Computed values

compound; space group; system; method; theoretical bandgap energy [eV]; expt.
cubic LaBiAl2O6; No. 225; -; AM05; 2.16; -
tetragonal aluminium (Al); No. 141; -; LDA; 0.00; Al (Fm-3m): band gap = 0 eV (a metal, no gap)
monoclinic Nb3AsP2; No. 5; -; PBEsol; 0.00; -
berndtite (stannic sulfide); No. 164; (0001) biaxial strain, ε = -2.4%; GW (G₀W₀@PBE); 2.18; unstrained SnS2 (berndtite, P-3m1): band gap = 2.1 eV